First-principles data

With r2SCAN, we obtain for KLuTi2O6 [Amm2] a ΔHf of -3.24 eV/atom. Measurements on SnS2 (hexagonal, P-3m1) find a formation enthalpy of -153.6 kJ/mol (298.15 K). Calculations on cubic SnS2 [Fd-3m] with PBE+D3(BJ)+SOC (remark: doubtful: it includes the strain energy of another functional's geometry) yield a ΔHf of -0.52 eV/atom. Calculations on monoclinic In4Ga2P3As3 [Cm] (ε_biax = -3% in the (001) plane) with LDA yield a cell length a of 17.35 Å, a unit-cell parameter b of 3.966 Å, a c-axis lattice parameter of 8.355 Å, a crystal density of 5.434 g/cm^3, an average nearest-neighbor distance of 2.438 Å and a shortest As nearest-neighbour distance of 2.404 Å. With PET-OMat-S (machine-learned potential), we obtain for Ag5CuSn2 [Pm] (+1% uniaxial strain along [010]) a volume per atom of 18.7 A^3/atom. With PBE+D3(BJ), we obtain for rhombohedral CdSnO3 [R32] a VRH shear modulus G of 45.03 GPa, an E_VRH of 122.3 GPa, an elastic stiffness c11 of 229.3 GPa, an elastic stiffness c12 of 146.9 GPa and an elastic stiffness c13 of 95.65 GPa. Measurements on TiO2 (rutile, P42/mnm) find a formation enthalpy of -944 kJ/mol (298 K). Calculations on baddeleyite-type TiO2 [P21/c] with SCAN (remark: doubtful: it includes the strain energy of another functional's geometry) yield a ΔHf of -3.38 eV/atom. Calculations on Mo2SSe2Te [P3m1] (+0.5% biaxial strain in the (0001) plane) with PBE+D3(BJ) yield a cell length a of 3.315 Å, a c-axis lattice parameter of 12.76 Å, a crystal density of 6.967 g/cm^3, an average nearest-neighbor distance of 2.525 Å, a shortest Te nearest-neighbour distance of 2.710 Å and a maximum first-shell Te–neighbour separation r_max of 2.710 Å. With PBEsol, we obtain for monoclinic Si5C3Ge2 [Cm] (+3.6% strain along the [001] axis, no transverse cell relaxation) an average DOS within approximately ±0.2 eV of the Fermi level of 0.223 states/eV per atom and a σ (uniaxial, tension positive) of 7.485 GPa. With PBEsol, we obtain for CdHgSe2 [P3m1] a volume per atom of 28.6 A^3/atom. Calculations on trigonal Pt9Al2Ge [P-3m1] with PBEsol yield a ΔHf of -0.58 eV/atom. With HSE06@PBE, we obtain for monoclinic CsH2SbO4 [P21] (lattice fixed to that of CsH2PO4) a calculated smallest direct gap of 4.639 eV. Calculations on monoclinic Ge2HfN4 [Pm] with PBEsol (remark: doubtful) yield a reciprocal of the direction-averaged inverse hole effective mass of 1.924 mₑ.